## pyrite-type SiN2, (110)-oriented surface, 4.7 Å film
WC results
E_vac − E_CBM: 4.90 eV